Calculated properties

rev-vdW-DF2 gives solid Cr(C12H20N)2 (C12H20N has SMILES CC(C)(C)c1ccc(C(C)(C)C)[n-]1) (4 formula units per primitive cell of the P-421c molecular crystal) a ρ of 1.197 g/cc, a lattice constant a of 8.605 Å and a lattice constant c of 30.614 Å.